1. SnPb2Mg3Se6 (space group C2/m), (010) surface, 12.4 Å film: r2SCAN valence band maximum below the vacuum level 4.42 eV